According to HSE06, rhombohedral perovskite potassium niobate ((11-20) biaxial strain, ε = -4.5%) has a computed band gap of 3.54 eV.

According to LDA, AsS2 (space group C2) has a computed smallest direct gap of 1.950 eV.

According to GAM, In3Mg2 (space group R-3m) (under biaxial strain of -4.5% in the (11-20) plane, other dimensions fixed) has a density of states within about 0.2 eV of the Fermi level of 0.358 states/eV per atom.

According to r²SCAN, CdCuHf (space group P-62m) has a volume of 17.6 Å³ per atom.